compound; space group; system; functional; result
ZrPtGe₂; Pmn2₁; -; GGA-PBE; volume 18.1 Å³ per atom
Mg2SSe; R-3m; (11-20) surface, 5.6 Å film; MACE-MPA-0 (machine-learned potential); surface energy 0.78 J/m²